r2SCAN meta-GGA run on vanadium titanium oxide V2Ti2O7 (P-1) finished: net spin moment = 0.36 μB/atom